First-principles data

Formula  Symmetry  System  Theory  Remark  Result
pristine β-Ga2O3(010)  -  surface Ga atom (bonded to H and 3 O; 0.1 Å above the adsorbate-free surface's top heavy atom) beside reacted SiH4 (split into SiH3 (on O) and H (on Ga)), adsorbate coverage of 0.73 per nm²  r2SCAN on r2SCAN+rVV10 geometries  the surface is metastable, as it has a lower form; other products may be lower  Bader charge of Ga (ground state) 1.63 e; Bader charge of Ga (with the core hole, counting its charge) 2.02 e
HfC  Fm-3m  vacancy-mediated gallium diffusion, substituting for Hf, as a complex with a vacant Hf site  DFT-r2SCAN  -  Bader charge of Ga (in the lowest state) 1.12 e; magnetic moment of Ga (in the lowest state) 0.03 μB; relaxation volume (in the lowest state) 0.3 Å³; shortest Ga-C distance (in the lowest state) 2.11 Å